Computed values

* CoMnS2 (R3m): r²SCAN theoretical density 3.77 g/cc, energy above the lowest-energy combination of other phases 37 meV atom⁻¹, atomization energy per atom 4.24 eV/atom
* CaBe2F6 (P2): HSE formation energy -3.6 eV/atom